First-principles data

Formula  Space group  Theory  Remark  Formation energy per atom [eV/atom]
orthorhombic LaReSi2  #63  SevenNet-0 (machine-learned potential)  -  -0.58
tetragonal YGaOSe2  #129  DFT (LDA)  -  -1.91
InGeSb2  R-3m  DFT-HSE06  -  0.11
cubic W2CrFe  #225  DFT (LDA)  -  0.12
rhombohedral ordered In0.375Ga0.625As  #160  rev-vdW-DF2  doubtful: it includes the strain energy of another functional's geometry  -0.23
monoclinic Ba3Zn2P4  #12  DFT (LDA)  doubtful: it includes the strain energy of another functional's geometry  -0.87
tetragonal HgCd2ZnTe4  #82  DFT (LDA)  -  -0.31
orthorhombic AlInGa2O4F4  #38  DFT-PBEsol  -  -2.30
NbVPt2  P4/mmm  DFT-PBEsol  -  -0.62
cubic Sr2AlAsO6  #225  MACE-MPA-0 (machine-learned potential)  -  -2.58
trigonal Ga2NP  #156  DFT-r2SCAN  -  -0.31
TaTiWMo  F-43m  PET-OMAD-S (machine-learned potential)  -  -0.06
trigonal ordered MnSe0.125Te0.875  #156  DFT-r2SCAN  not the ground state  -0.59
orthorhombic CsRbPb2Cl6  #31  DFT-PBEsol  -  -1.55
orthorhombic MgMn3STe3  #38  PET-OMat-S (machine-learned potential)  not the ground state  -0.36
MgCd2Se2Te  Imm2  DFT-r2SCAN  -  -0.89
orthorhombic LuAlTa2O8  #65  DFT-r2SCAN  -  -3.31
cubic Zr3CdC  #221  DFT-r2SCAN  -  -0.55
rhombohedral Zr2GaN  #166  DFT-HSE06  -  -1.22
rhombohedral Li4RaSb2  #166  DFT-PBEsol  -  -0.75
trigonal InGa5Sb6  #156  DFT-PBEsol  -  -0.09
monoclinic Mg2AlGaAs2O2  #7  DFT (LDA)  -  -1.53
trigonal PbCdSnS3  #156  N12  -  -0.38
Bi3SbO2Te4  Cm  MACE-MPA-0+D3(BJ) (machine-learned potential)  -  -0.53